{"formula": "low-density amorphous structure of InGaZnO4 at 4.75 grams per cubic centimetre", "case": "11 non-hydroxyl O atoms (those within 4 Å of the defect) at interstitial H (charge +1; as a hydroxyl; nearest metals Zn at 2.3 Å, Zn at 2.4 Å, In at 2.6 Å, Zn at 2.7 Å and Ga at 2.9 Å)", "xc": "r²SCAN", "remark": "not checked against measurements; a learned potential made the glass; without the cell's charged background, about 0.2 eV higher per unit of positive charge", "mean initial-state ΔEB(O 1s) relative to the same atoms with no defect [eV]": 0.22}